First-principles data

formula & system & theory & remark & result \\
\hline
a-Al₂O₃ (7.2 OH/nm²) & reaction [C2H3O2]* + Mo(C6H6)2 → [C2H3O2]Mo(C6H6)* + C6H6 at a full inhibitor layer of acetic acid (bound by AcOH + OH* → C2H3O2* + H2O; 5.4 per nm²), surface cell area 1.11 nm² & optB88-vdW//r2SCAN+rVV10 & not checked against measurements; a structure isn't fully relaxed; one patch of a glass that a learned potential made; the reference layer relaxed to a lower form; the slab has a lower form & reaction energy (from the separated reactants to the separated products) 1.04 eV \\
reaction Ti(N(CH3)2)Cl* → Ti(N(CH3)2)* + Cl* on Si-terminated C49-TiSi2(021) (axes a < c < b) & - & RPBE//rev-vdW-DF2 & this method puts whole depositions too far uphill & reaction energy (each species adsorbed separately) -0.03 eV \\
dissociation step *CHCCC → *CHC + *C2 on the (0001) facet of Ru & - & r2SCAN+rVV10//rev-vdW-DF2 & not checked against measurements & reaction energy (each species adsorbed separately) -0.32 eV \\
dissociation of adsorbed CH₃CH₂CH₂CH into CH₃CH₂CH₂C* and H* on Al-terminated θ-CuAl₂(001) & - & optB88-vdW//rev-vdW-DF2 & not checked against measurements & reaction energy (each species adsorbed separately) 0.30 eV \\
amorphous TiO2 with 4.1 OH per nm² & reaction C4H12NSi* + H2 → C4H13NSi + H* at a full inhibitor layer of bis(dimethylamino)dimethylsilane (bound by SiMe2(NMe2)2 + H* → SiC4H12N* + C2H7N; 2.0 per nm²), 1.46 nm² cell & r2SCAN+rVV10 & this method missed its lab check on layers' densities and losses; one patch of a glass that a learned potential made & reaction energy (from the separated reactants to the adsorbed products) 0.81 eV; reaction energy (from the separated reactants to the separated products) 2.08 eV; desorption energy of the gaseous product 1.28 eV \\
splitting of chemisorbed SiHN(CH₃)₂ into adsorbed SiN(CH₃)₂ and a hydrogen adatom on Si-terminated Mo₅Si₃(110) & - & r2SCAN+rVV10//rev-vdW-DF2 & not checked against measurements & reaction energy (each species adsorbed separately) -0.38 eV \\
a-SiO₂ (4.1 OH/nm²) & reaction [C4H9O3P]H* + Hf(NEtMe)4 → [C4H9O3P]Hf(NEtMe)3* + HNEtMe (Hf(NEtMe)4 = tetrakis(ethylmethylamido)hafnium) at a full inhibitor layer of butylphosphonic acid (bound by BuPO3H2 + OH* → PC4H10O3* + H2O; 3.4 per nm²), less one molecule per cell,, surface cell area 1.45 nm² & ωB97M-V//r2SCAN+rVV10 & not checked against measurements; a chelated product may be lower; one patch of a glass that a learned potential made; the slab has a lower form & reaction energy (from the separated reactants to the adsorbed products) -3.12 eV; reaction energy (from the separated reactants to the separated products) -2.33 eV \\
surface reaction HCl* + O* → OH* + Cl* on the Al-terminated Al₃Ti(110) surface & - & r2SCAN+rVV10//rev-vdW-DF2 & not checked against measurements & reaction energy (each species adsorbed separately) -0.71 eV \\
N(CH₃)₂ detachment on Al/Ir-terminated IrAl(110) (Al(N(CH₃)₂)(acac) → Al(acac) + N(CH₃)₂, all species adsorbed) & acac: acetylacetonate & RPBE//rev-vdW-DF2 & this method puts whole depositions too far uphill & reaction energy (each species adsorbed separately) 0.38 eV \\
W(110) bearing 0.9 terrace F per nm² & etch step *WF4 + *F → WF5(g) (the W is an adatom, and takes F from the terrace), 1.13 nm² supercell & r2SCAN+rVV10 & not checked against measurements & reaction energy (to the adsorbed products, before desorption) 0.68 eV; reaction energy (to the adsorbed product in its lowest form found) 0.60 eV \\
F/TiN(111) (1 ML, adsorbed at the next-layer N sites) & reaction F* + H2 → H* + HF, surface cell area 0.93 nm² & RPBE//r2SCAN+rVV10 & not checked against measurements & reaction energy (from the separated reactants to the separated products) 1.22 eV \\
CH₃C(CH₂)CH₃(ads) → CH₃C(CH₂)CH₂(ads) + H(ads) on Si-terminated tetragonal WSi₂(112) & - & optB88-vdW//rev-vdW-DF2 & not checked against measurements & reaction energy (each species adsorbed separately) -0.36 eV \\
the reaction AlH(CH3)2Cl* + Ti(CH3)Cl2* → Al(CH3)2Cl* + TiH(CH3)Cl2* on Al-terminated γ-TiAl(110) & - & rev-vdW-DF2 & this method puts whole depositions too far uphill; a bond is so stretched that an adsorbate may be little more than its pieces & reaction energy (each species adsorbed separately) -0.48 eV \\
elementary step SiClI₂* → SiI₂* + Cl* on the Ni-terminated (100) surface of δ-Ni₂Si (axes b < a < c) & - & r2SCAN+rVV10//rev-vdW-DF2 & not checked against measurements; a bond is so stretched that an adsorbate may be little more than its pieces & reaction energy (each species adsorbed separately) -0.14 eV \\
SiClOCH₃(ads) → CH₃O(ads) + SiCl(ads) on NbSi₂(101̄2) with Si termination & - & optB88-vdW//rev-vdW-DF2 & not checked against measurements & reaction energy (each species adsorbed separately) -0.52 eV \\
the reaction SiH3OC(CH3)(CHC(CH3)(O))* → acac* + SiH3* on Si-terminated CoSi2(111) & acac: acetylacetonate & optB88-vdW//rev-vdW-DF2 & not checked against measurements; a lower, chelated state may have been missed & reaction energy (each species adsorbed separately) -0.44 eV \\
Mo(110) with 3.6 O per nm² on its terrace & etch step *MoO2 + *O → MoO3(g) (the Mo is an adatom, and takes O from the terrace), 1.12 nm² cell & r2SCAN+rVV10 & not checked against measurements & reaction energy (to the separated products) 7.55 eV; reaction energy (to the adsorbed products, before desorption) 1.03 eV; desorption energy of the gaseous product 6.52 eV \\
otherwise H-covered diamond(001)-2×1 & reaction Cl* + H* → HCl(g) (recombinative desorption) at the two atoms of one dimer (C-Cl and C-H), 1.01 nm² supercell & RPBE//r2SCAN+rVV10 & not checked against measurements & reaction energy (to the separated products) 2.41 eV \\
decomposition PF₃* → PF₂* + F* over MnP-structured RhSi (011), Si termination, axes b < a < c & - & RPBE//rev-vdW-DF2 & not checked against measurements & reaction energy (each species adsorbed separately) -0.83 eV \\
CH₃N(CH₃)CH₂CHN(CH₃)CH₃* + O* → CH₃N(CH₃)CH₂CN(CH₃)CH₃* + OH* on Ni(111) & - & rev-vdW-DF2 & not checked against measurements & reaction energy (each species adsorbed separately) 0.00 eV \\
the reaction Al(CH3)3F* → Al(CH3)3* + F* on Al-terminated Al3Ta(110) & - & optB88-vdW//rev-vdW-DF2 & this method puts whole depositions too far uphill & reaction energy (each species adsorbed separately) 0.13 eV \\
Ir(111) bearing 3.9 terrace Cl per nm² & etch step *IrCl2 + *Cl → IrCl3(g) (the Ir is an adatom, and takes Cl from the terrace), 1.02 nm² supercell & rev-vdW-DF2//r2SCAN+rVV10 & not checked against measurements & reaction energy (to the adsorbed products, before desorption) -0.09 eV \\
reaction TaH(Cp)* → TaH* + (Cp)* on Si-terminated TaSi2(10-12) & - & rev-vdW-DF2 & this method puts whole depositions too far uphill; the surface itself rearranges & reaction energy (each species adsorbed separately) 2.36 eV \\
Ta(NH)F₅* → TaF₅* + NH* on TaN(101̄1) (ε phase, N-term.) & - & RPBE//rev-vdW-DF2 & this method puts whole depositions too far uphill & reaction energy (each species adsorbed separately) -0.86 eV \\